Calculated properties

formula; space group; functional; result
monoclinic TiLi2S3; C2/c, monoclinic; hybrid DFT (HSE06); calculated least direct gap 2.00 eV
orthorhombic CuLiS; Cmme, orthorhombic; hybrid DFT (HSE06); "calculated least direct gap 3.12 eV; density 3.28 g/cm³"
Ag4PbSeI4; P3m1; DFT (r2SCAN); calculated least direct gap 0.58 eV
tetragonal BiLiSe2; I4_1/amd, tetragonal; hybrid DFT (HSE06); calculated least direct gap 1.02 eV